{"compound": "hexagonal TaRuAs", "space_group": "#187", "method": "DFT-r2SCAN", "plasma energy [eV]": 3.55, "root mean square (RMS) electron velocity on the Fermi surface [×10⁵ m/s]": 6.18, "ρ0λ product [×10⁻¹⁶ Ω m²]": 25.7, "lowest Drude plasma frequency [eV]": 3.54, "largest intraband plasma frequency [eV]": 3.56, "ρλ along the most favorable axis [×10⁻¹⁶ Ω m²]": 25.2}
{"compound": "triclinic Mg2SnVO6", "space_group": "#1", "method": "r2SCAN+U", "cell volume per atom [Å3/atom]": 10.5}
{"compound": "tetragonal V4Cr3Ir", "space_group": "#123", "method": "DFT-r2SCAN", "V 3d contribution to N(EF) in states per eV per V atom": 0.37, "Cr 3d contribution to N(EF) in states per eV per Cr atom": 0.18, "Ir 5d contribution to N(EF) in states per eV per Ir atom": 0.11}
{"compound": "rhombohedral Au4Zn2AlSn", "space_group": "#166", "method": "DFT-r2SCAN", "remark": "elastically unstable", "elastic constant C11 [GPa]": 150, "elastic constant C12 [GPa]": 91.5, "elastic constant C13 [GPa]": 75.2, "elastic constant C33 [GPa]": 87.5, "elastic constant C44 [GPa]": 1.2, "elastic constant C14 [GPa]": -8.7}
{"compound": "monoclinic MnSn(PO4)2", "space_group": "#11", "method": "r2SCAN+U", "elastic constant C11 [GPa]": 96.6, "elastic constant C12 [GPa]": 13.8, "elastic constant C13 [GPa]": 25.5, "elastic constant C22 [GPa]": 126, "elastic constant C23 [GPa]": 0.1, "elastic constant C33 [GPa]": 98.0}
{"compound": "tetragonal Hf3MnNi12", "space_group": "#123", "method": "DFT-r2SCAN", "product of resistivity and electron mean free path along the least favourable axis [×10⁻¹⁶ Ω m²]": 68.5, "charge-current spin polarization Pj [%]": 9}
{"compound": "monoclinic KPuGeO5", "space_group": "#15", "method": "r2SCAN+U", "magnitude of the Ge quadrupole coupling constant [MHz]": 7.00, "position of the highest-frequency peak in the germanium NQR spectrum [MHz]": 1.14}
{"compound": "monoclinic AgAsO4", "space_group": "#15", "method": "DFT-r2SCAN", "bulk modulus divided by modulus of rigidity": 1.63, "compressional wave velocity [km/s]": 3.36, "S-wave velocity VS [km/s]": 1.95, "mean acoustic wave velocity [km/s]": 2.16, "Debye characteristic temperature [K]": 261, "minimum lattice thermal conductivity κ_min [W/(m K)]": 0.66}
{"compound": "tetragonal FePd8", "space_group": "#139", "method": "DFT-r2SCAN", "product of resistivity and electron mean free path along the least favourable axis [×10⁻¹⁶ Ω m²]": 9.64, "charge-current spin polarization Pj [%]": 32}
{"compound": "cubic InRh5S8", "space_group": "#216", "method": "DFT-r2SCAN", "average atomic basin volume of indium from Bader analysis [Å³]": 18.9, "average atomic basin volume of rhodium from Bader analysis [Å³]": 15.4, "average atomic basin volume of sulfur from Bader analysis [Å³]": 19.7}
{"compound": "cubic LaPdPt4", "space_group": "#216", "method": "DFT-r2SCAN", "cell volume per atom [Å3/atom]": 18.2}
{"compound": "rhombohedral LiTl3Zr3S8", "space_group": "#166", "method": "DFT-r2SCAN", "electron DOS effective mass [m_e]": 1.5, "effective conduction band density of states (300 K) [cm⁻³]": 4.7e+19, "energy separation between the two lowest conduction bands [eV]": 0.00, "hole effective mass [m_e]": 0.41, "hole density-of-states effective mass [m_e]": 0.57, "effective density of states at the valence band edge at 300 K [cm⁻³]": 1.1e+19}
{"compound": "orthorhombic BaIrP", "space_group": "#64", "method": "DFT-r2SCAN", "average imaginary part of the interband relative permittivity (800–2500 nm)": 12}
{"compound": "monoclinic Ni3ZnB2", "space_group": "#12", "method": "DFT-r2SCAN", "unscreened Drude ħω_p [eV]": 3.83, "unscreened plasma energy (minimum over polarisation directions) [eV]": 3.17, "lowest bulk plasmon energy [eV]": 14.09, "solar absorptance of an opaque sample [%]": 45, "T_vis of a 10 nm film [%]": 25, "width of the hyperbolic region [eV]": 0.00}
{"compound": "Rb2VOF5", "space_group": "I4mm", "method": "DFT-r2SCAN", "bulk modulus divided by modulus of rigidity": 2.47, "compressional wave velocity [km/s]": 2.94, "S-wave velocity VS [km/s]": 1.51, "mean acoustic wave velocity [km/s]": 1.69, "Debye characteristic temperature [K]": 195, "minimum lattice thermal conductivity κ_min [W/(m K)]": 0.50}
{"compound": "monoclinic C12H8N6", "space_group": "#14", "method": "r2SCAN+rVV10", "electron effective mass along the b axis [m_e]": 2.4, "electron effective mass me* along the a direction [m_e]": 3.4}
{"compound": "orthorhombic LaSn2Sb2", "space_group": "#63", "method": "r2SCAN+rVV10", "cell volume per atom [Å3/atom]": 29.6}
{"compound": "rhombohedral NiAl2Se4", "space_group": "#166", "method": "r2SCAN+rVV10", "magnitude of the Al quadrupole coupling constant [MHz]": 8.23, "position of the highest-frequency peak in the aluminum NQR spectrum [MHz]": 2.47}
{"compound": "tetragonal Ba2MgZn4In3", "space_group": "#115", "method": "DFT-r2SCAN", "real part of the relative permittivity at 633 nm": -1.9, "imaginary part of the relative permittivity at 633 nm": 20}
{"compound": "orthorhombic Ba2Ag2ZnO2Se2", "space_group": "#64", "method": "DFT-r2SCAN", "electron effective mass along c [m_e]": 0.29, "electron effective mass along the b axis [m_e]": 0.29, "electron effective mass me* along the a direction [m_e]": 0.31}
{"compound": "ErPtGa", "space_group": "Pnma", "method": "DFT-r2SCAN", "gallium electric field gradient (Vzz) [×10²¹ V/m²]": 8.39, "quadrupole asymmetry parameter for gallium": 0.16, "magnitude of the Ga quadrupole coupling constant [MHz]": 34.7, "position of the highest-frequency peak in the gallium NQR spectrum [MHz]": 17.4}
{"compound": "TlCo2O4", "space_group": "P2/m", "method": "r2SCAN+U", "valence-band separation Ev1 − Ev2 within the VBM spin channel [eV]": 0.62}
{"compound": "cubic ZrTaMoIr", "space_group": "#216", "method": "DFT-r2SCAN", "bulk modulus [GPa]": 230}
{"compound": "tetragonal CaRh2GaSn", "space_group": "#129", "method": "DFT-r2SCAN", "computed band gap [eV]": 0.00}